When Si (Fd-3m) doped with 1.56 at.% substitutional Be (7.7×10²⁰ cm⁻³) (neutral dopants in a periodic supercell, undoped r2SCAN lattice parameters, without SOC) is calculated with TASK on r²SCAN geometries (remark: not checked against measurements), the Fermi level penetration into the valence band (rigid bands of the pure host, same hole density) is 0.445 eV and the D(EF) for rigid bands of the pure host at matched hole density is 5.7e+21 per eV per cm³.
We ran DFT-r2SCAN on the F-43m CdTe host with copper incorporated at 3.12% of the cadmium lattice positions (4.5×10²⁰ cm⁻³) (periodically arranged neutral impurities, cell dimensions from r2SCAN+rVV10 for the undoped crystal, no spin-orbit interaction) (remark: not checked against measurements) and found that its depth of the Fermi level below the VBM is 0.099 eV and its Fermi level position below the conduction band minimum is 1.208 eV.
When the F-43m AlSb host with beryllium incorporated at 1.56% of the aluminum lattice positions (2.7×10²⁰ cm⁻³) (periodically arranged neutral impurities, cell dimensions from r2SCAN+rVV10 for the undoped crystal, no spin-orbit interaction) is calculated with TASK on r²SCAN geometries (remark: not checked against measurements), the Fermi level penetration into the valence band (rigid bands of the pure host, same hole density) is 0.115 eV and the D(EF) for rigid bands of the pure host at matched hole density is 3.5e+21 per eV per cm³.
When γ-polytype InSe (R3m) where Zn occupies 2% of the In sites, dopant density 3.4 × 10²⁰ cm⁻³ (no SOC, bulk layered, periodic neutral dopants at the undoped r2SCAN+rVV10 lattice constants, 3m site beside 3 Se and 1 In, lower half of the layer in z) is calculated with LAK on r²SCAN+rVV10 geometries (remark: not checked against measurements; another form is close in energy, and other methods may prefer it), the depth of the Fermi level below the VBM is 0.215 eV and the Fermi level position below the conduction band minimum is 1.334 eV.
When BAs (F-43m) with a substitutional zinc concentration of 1.1×10²¹ cm⁻³ (3.12% of the boron sublattice) (neutral dopants in a periodic supercell, undoped r2SCAN lattice parameters, without SOC) is calculated with DFT-r2SCAN (remark: not checked against measurements), the εv − εF for the undoped host with a jellium background at matched hole concentration is 0.390 eV.
We ran LAK on r²SCAN geometries on the F-43m CdTe host with sodium incorporated at 3.12% of the cadmium lattice positions (4.5×10²⁰ cm⁻³) (periodically arranged neutral impurities, cell dimensions from r2SCAN+rVV10 for the undoped crystal, no spin-orbit interaction) (remark: not checked against measurements) and found that its depth of the Fermi level below the VBM is 0.117 eV and its Fermi level position below the conduction band minimum is 1.572 eV.
When the Fd-3m germanium host with magnesium impurities at 3.12% occupancy of the Ge site (1.4×10²¹ cm⁻³) (periodic dopants in charge state q = 0, undoped lattice parameters from r2SCAN, w/o SOC, CB edge taken as Ec(L)) is calculated with TASK on r²SCAN geometries (remark: not checked against measurements), the Fermi level penetration into the valence band (rigid bands of the pure host, same hole density) is 0.796 eV and the D(EF) for rigid bands of the pure host at matched hole density is 6.4e+21 per eV per cm³.
We ran HSE06 on r²SCAN geometries on the F-43m AlSb host with carbon incorporated at 3.12% of the antimony lattice positions (5.4×10²⁰ cm⁻³) (periodically arranged neutral impurities, cell dimensions from r2SCAN+rVV10 for the undoped crystal, no spin-orbit interaction) (remark: not checked against measurements) and found that its depth of the Fermi level below the VBM is 0.148 eV and its Fermi level position below the conduction band minimum is 1.810 eV.
When Si₃Ge (P-4m2) doped with zinc to 7.5×10²⁰ cm⁻³ (2.08% of the silicon sites) (ordered alloy, neutral dopants (periodic supercell), site neighbored by 2 Si and 2 Ge, pristine r2SCAN lattice, site symmetry mm2, spin-orbit coupling excluded) is calculated with TASK on r²SCAN geometries (remark: not checked against measurements; another form is close in energy, and other methods may prefer it), the Fermi level penetration into the valence band (rigid bands of the pure host, same hole density) is 0.479 eV and the D(EF) for rigid bands of the pure host at matched hole density is 5.3e+21 per eV per cm³.
When BAs (F-43m) with a substitutional magnesium concentration of 1.1×10²¹ cm⁻³ (3.12% of the boron sublattice) (neutral dopants in a periodic supercell, undoped r2SCAN lattice parameters, without SOC) is calculated with DFT-r2SCAN (remark: not checked against measurements), the depth of the Fermi level below the VBM is 0.310 eV and the Fermi level position below the conduction band minimum is 1.496 eV.
When GaP (F-43m) with a substitutional germanium concentration of 1.5×10²¹ cm⁻³ (6.25% of the phosphorus sublattice) (neutral dopants in a periodic supercell, undoped r2SCAN lattice parameters, without SOC) is calculated with LAK on r²SCAN geometries (remark: not checked against measurements), the εv − εF for the undoped host with a jellium background at matched hole concentration is 0.321 eV.
We ran HSE06 on r²SCAN geometries on heavily B-doped diamond (Fd-3m, doping concentration 5.5 × 10²¹ cm⁻³, 3.12% of C lattice sites) (neutral dopants in a periodic supercell, undoped r2SCAN lattice parameters, without SOC) (remark: not checked against measurements) and found that its εv − εF for the undoped host with a jellium background at matched hole concentration is 0.880 eV.
We ran DFT-r2SCAN on ZnTe (F-43m) with Cu on 3.12% of the Zn sites (5.6×10²⁰ cm⁻³) (periodic array of neutral dopants, at the undoped r2SCAN+rVV10 lattice, no spin-orbit coupling) (remark: not checked against measurements) and found that its εv − εF for the undoped host with a jellium background at matched hole concentration is 0.160 eV.
We ran HSE06 on r²SCAN geometries on the F-43m AlP host with zinc incorporated at 3.12% of the aluminum lattice positions (7.6×10²⁰ cm⁻³) (neutral dopants in a periodic supercell, undoped r2SCAN lattice parameters, without SOC) (remark: not checked against measurements) and found that its εv − εF for the undoped host with a jellium background at matched hole concentration is 0.139 eV.